Calculated properties

Crystal  Symmetry  Case  Method  Remark  Result
Pd  Fm-3m  -  PBEsol  -  density of states within about 0.2 eV of the Fermi energy 2.138 states/eV per atom; average Fermi velocity 2.963 10⁵ m/s
ScGaO₃  No. 155  -  CHGNet 0.3.0 (machine-learned potential)  -  atomic volume 11.0 Å³/atom
anti-CdI2-type Ta₂C  -  P = 10 GPa  SCAN  -  density of states within about 0.2 eV of the Fermi energy 0.222 states/eV per atom
Ge3Si5  Pmm2  +3% biaxial strain in the (001) plane  Tersoff (force field)  -  atomic volume 21.6 Å³/atom
BaCaH₄  No. 31  -  PBE+D3(BJ)  -  hole conductivity effective mass (directional harmonic mean) 1.195 m0
SnO  No. 36  P = 2 GPa  PBE+D3(BJ)  -  hole conductivity effective mass (directional harmonic mean) 0.919 m0
Al₄PAs₃  No. 25  biaxial ε∥ = +3%, (001) plane  PBEsol  -  electron effective mass 0.35 m0
NbMoN₂  No. 164  -3% strain along the [0001] axis, no transverse cell relaxation  PET-OMat-S (machine-learned potential)  -  energy difference ΔE with respect to the unstrained lattice 21.10 meV per atom; uniaxial stress (+ tensile, − compressive) -21.98 GPa
Sb2Te3  -  sheet, +1.5% biaxial strain in its plane  HSEsol  -  ionisation energy 5.49 eV
SnGe  No. 186  -  r2SCAN  -  elastic modulus C44 29.49 GPa; Hill-averaged Poisson ratio 0.231; empirically predicted hardness HV 5.459 GPa; isotropic aggregate VP 4.327 km s⁻¹; vt (polycrystal) 2.558 km s⁻¹; Debye temperature from elastic wave velocities 275.4 K
CSi5  P3m1  -  PET-OMAD-S (machine-learned potential)  -  G_VRH 58.06 GPa; E_Hill 146.8 GPa; elastic modulus C11 169.5 GPa; elastic modulus C12 52.55 GPa; elastic modulus C13 64.97 GPa; elastic modulus C33 249.2 GPa
matlockite-type SrFCl  No. 129  biaxial ε∥ = +2.4%, (001) plane  r2SCAN  -  calculated VBM–CBM gap 6.65 eV
Na₆CTe  No. 47  -  PBEsol  -  formation energy 0.26 eV atom⁻¹
SiO₂  No. 46  biaxial ε∥ = -3.6%, (001) plane  Tersoff (force field)  -  energy difference ΔE with respect to the unstrained lattice 19.21 meV per atom; average in-plane stress (σxx + σyy)/2 (tensile > 0) -4.535 GPa
Y2PbSnO6  R-3  -  LDA  without LO-TO splitting  highest-frequency Γ mode without LO–TO splitting 630 cm-1
TaMoSe₄  No. 187  biaxial ε∥ = +1%, (0001) plane  PBE+D3(BJ)  -  lowest Γ-point phonon frequency excluding acoustic modes (imaginary reported as negative) 28.45 cm-1
Ge3C  P63mc  -  PBEsol  -  formation energy 0.56 eV atom⁻¹
In₂Al₂PAs₃  No. 25  -  MACE-MPA-0+D3(BJ) (machine-learned potential)  -  G_VRH 27.85 GPa; E_Hill 74.21 GPa; Hill-averaged Poisson ratio 0.332; empirically predicted hardness HV 4.206 GPa; isotropic aggregate VP 4.950 km s⁻¹; vt (polycrystal) 2.482 km s⁻¹
bridgmanite (MgSiO3)  Pnma  -0.75% uniaxial strain along [100]  rigid-ion Morse (force field)  -  energy difference ΔE with respect to the unstrained lattice 0.555 meV per atom; uniaxial stress (+ tensile, − compressive) -2.765 GPa
HgB2ZrO6  R-3  -  PBEsol  -  calculated lowest direct band-gap energy E_dir 3.039 eV
Ge₂As₂Te₅  No. 164  P = 3 GPa  HSE06  -  calculated VBM–CBM gap 0.25 eV
RbNbO₃  No. 99  in the unit cell of KNbO₃  PBE  -  average nearest-neighbour interatomic distance 2.103 Å; average Rb-site bond length (12 nearest neighbors) 2.877 Å
SnTi2O6  C222  -  PBEsol  doubtful  electron effective mass 5.27 m0
TiIr₂NiSi₄  No. 6  -  r²SCAN+rVV10  -  density of states within about 0.2 eV of the Fermi energy 0.480 states/eV per atom